Calculated properties

Cs2SiS3 (C2/m, #12), +1% uniaxial strain along [100]
functional: HSE06
unit-cell parameter a: 14.08 Å
lattice constant b: 7.215 Å
lattice parameter c: 10.16 Å
density ρ: 3.124 g/cc
mean nearest-neighbour distance: 2.572 Å
shortest S–neighbor distance in the first coordination shell: 2.072 Å

cadmium zinc sulfide (CdZnS2) (P3m1, #156), +1% biaxial strain in the (0001) plane
functional: PBE0@PBE
computed minimum direct band gap: 3.156 eV